Computed values

According to rev-vdW-DF2, Ru(tmm)(CO)3 adsorbed on Ru(0001) precovered with 1.9 tmm per nm² (1.59 nm² cell, tmm: trimethylenemethane) (remark: this method missed its lab check on clean surfaces) has an adsorption energy (negative if bound) of -3.20 eV.

At the LAK on r2SCAN geometries level, an In atom (bonded to 5 O; 3.91 Å from the defect) at interstitial H (charge +1; as a hydroxyl; nearest metals Zn at 2.5 Å, In at 2.5 Å, Zn at 2.7 Å, In at 2.8 Å and Ga at 3.5 Å) in amorphous In-Ga-Zn oxide (In:Ga:Zn = 3:1:2) (remark: such values missed their lab check, which had only other elements; a learned potential made the glass; includes a lasting rearrangement of the glass) shows a quadrupole coupling C_Q of ¹¹⁵In of 161 MHz.